Calculated properties

Task: estimate the DFT (PBE) result for V_Zr (q = 0) (site 1 of 2) in C4TaZr3 (R-3m) (pure-element reservoirs, 32-atom supercell).
Answer: E_f 7.79 eV

Task: estimate the DFT (PBEsol) result for V_Zr (q = 0) (next to 8 As and 1 Se) in As3SeZr2 (P4mm) (pure-element reservoirs, 24-atom supercell).
Answer: E_f 4.41 eV

Q: What does BLYP give for Sb_Al (q = 0) (next to 3 As and 1 Sb) in Al3As2Sb (Cm) (pure-element reservoirs, 30-atom supercell) (remark: doubtful: it includes the strain energy of another functional's geometry)?
A: The E_f is 2.93 eV.

Q: What does MACE-MPA-0+D3(BJ) (machine-learned potential) give for V_C (q = 0) in C2CdO6Zn (R-3) (pure-element reservoirs, 40-atom supercell)?
A: The E_f is 9.07 eV.

Q: What does DFT (PBEsol) give for V_Zr (q = 0) (next to 3 C and 3 N) in CN2Zr3 (P-3m1) (pure-element reservoirs, 24-atom supercell)?
A: The E_f is 5.80 eV.

Q: What does PET-MAD-S 1.6 (machine-learned potential) give for H_i (q = 0) in WC-type NTa (N-rich environment, 36 atoms per supercell)?
A: The E_f is 1.13 eV.

Task: estimate the MACE-MPA-0 (machine-learned potential) result for a neutral Sr vacancy in tetragonal SrTiO3 (I4/mcm) (40-atom cell, from the pure elements).
Answer: E_f 7.70 eV

Q: What does PET-OMAD-S (machine-learned potential) give for V_Hf (q = 0) in Ga4HfTi (I-4m2) (pure-element reservoirs, 24-atom supercell)?
A: The E_f is 2.14 eV.

Q: What does SevenNet-0+D3(BJ) (machine-learned potential) give for H_i (q = 0) in beta-Ge3N4 (N-rich environment, 28 atoms per supercell)?
A: The E_f is 0.36 eV.

Task: estimate the MACE-MPA-0 (machine-learned potential) result for a neutral N vacancy (site 1 of 3) in Zr6CN3 (R3) (30-atom cell, from the pure elements).
Answer: E_f 3.64 eV

Task: estimate the DFT (PBE) result for V_Zn (q = 0) in MgO2Zn (P3m1) (36-atom supercell at -1% equibiaxial strain parallel to (0001), pure elements as reservoirs).
Answer: E_f 5.55 eV

Q: What does DFT (PBEsol) give for V_As (q = 0) (next to 6 Na and 3 Sr) in AsNaSr (P-62m) (pure-element reservoirs, 27-atom supercell)?
A: The E_f is 3.33 eV.

Q: What does optB88-vdW give for Se_S (q = 0) in HfSSe (P3m1) (pure-element reservoirs, 27-atom supercell) (remark: doubtful: it includes the strain energy of another functional's geometry)?
A: The E_f is 0.69 eV.

Task: estimate the DFT (PBEsol) result for V_Ni (q = 0) in tetrataenite (FeNi) (Fe-rich environment, 32 atoms per supercell).
Answer: E_f 2.27 eV

Task: estimate the PET-OMat-S (machine-learned potential) result for Li_i (q = 0) in wurtzite CSi ((0001) biaxial strain ε = -0.75%, 48-atom cell, Si-rich limit).
Answer: E_f 1.51 eV

Task: estimate the DFT (PBEsol) result for a neutral O vacancy (site 1 of 9) in LaYO3 (P1) (30-atom cell, from the pure elements) (remark: doubtful: it includes the strain energy of another functional's geometry).
Answer: E_f 6.41 eV

Q: What does r²SCAN+D4 give for V_As (q = 0) in wurtzite AlAs (Al-rich environment, 72 atoms per supercell) (remark: doubtful: it includes the strain energy of another functional's geometry)?
A: The E_f is 3.49 eV.

Task: estimate the rev-vdW-DF2 result for S_i (q = 0) in MoReS8Sn2 (Pmm2) (pure-element reservoirs, 24-atom supercell).
Answer: E_f 0.69 eV

Task: estimate the DFT (PBEsol) result for V_Ge (q = 0) in GeSe4Tl2Zn (I-42m) (pure-element reservoirs, 32-atom supercell).
Answer: E_f 4.11 eV

Task: estimate the PET-OMat-S (machine-learned potential) result for V_Si (q = 0) (next to 4 Si, 3 Ti and 1 Zr) in Si8Ti3Zr (Amm2) (pure-element reservoirs, 36-atom supercell).
Answer: E_f 1.36 eV

Task: estimate the vdW-DF-C09 result for S_Se (q = 0) (next to 3 W) in S2Se2TaW (P3m1) (pure-element reservoirs, 24-atom supercell) (remark: doubtful: it includes the strain energy of another functional's geometry).
Answer: E_f -0.83 eV

Task: estimate the BLYP result for V_Sc (q = 0) (site 2 of 2) in AlGaS6Sc2 (R3) (pure-element reservoirs, 30-atom supercell) (remark: doubtful: it includes the strain energy of another functional's geometry).
Answer: E_f 7.59 eV

Q: What does DFT (PBE) give for V_Se (q = 0) in 2H-Se2W ((0001) biaxial strain ε = +0.8%, 24-atom cell, Se-rich limit) (remark: doubtful: it includes the strain energy of another functional's geometry)?
A: The E_f is 2.80 eV.

Q: What does DFT (PBE) give for Li_i (q = 0) in CdS (I-4m2) ((001) biaxial strain ε = -0.5%, 32-atom cell, S-rich limit)?
A: The E_f is -0.48 eV.

Q: What does SevenNet-l3i5 (machine-learned potential) give for Te_Sb (q = 0) (site 2 of 2) in GeSb4SnTe8 (C2/m) (pure-element reservoirs, 42-atom supercell) (remark: doubtful: it includes the strain energy of another functional's geometry)?
A: The E_f is 0.60 eV.

Q: What does MACE-MPA-0 (machine-learned potential) give for V_Sn (q = 0) (site 1 of 3) in Au5CuSn6 (P-3m1) (pure-element reservoirs, 36-atom supercell)?
A: The E_f is 1.05 eV.

Task: estimate the DFT (PBE) result for In_Sc (q = 0) (site 1 of 2) in In3N7Sc4 (C2/m) (pure-element reservoirs, 28-atom supercell).
Answer: E_f 4.45 eV

Task: estimate the PBE+D3(BJ) result for V_Mo (q = 0) in MoS8W3 (P-6m2) (pure-element reservoirs, 48-atom supercell).
Answer: E_f 6.94 eV

Task: estimate the DFT (PBEsol) result for V_Cu (q = 0) in AsCuO6Sr2 (Fm-3m) (pure-element reservoirs, 40-atom supercell).
Answer: E_f 3.14 eV

Q: What does PET-OMat-S (machine-learned potential) give for V_Ga (q = 0) (site 2 of 4) in AlGa2N3 (P3m1) (pure-element reservoirs, 48-atom supercell)?
A: The E_f is 6.76 eV.

Task: estimate the DFT-LDA result for H_i (q = 0) in AlAsGaN (P3m1) (pure-element reservoirs, 36-atom supercell) (remark: doubtful: it includes the strain energy of another functional's geometry).
Answer: E_f -0.67 eV

Task: estimate the DFT-LDA result for C_i (q = 0) in C3HfNbTa (P3m1) (pure-element reservoirs, 24-atom supercell) (remark: doubtful: it includes the strain energy of another functional's geometry).
Answer: E_f 4.22 eV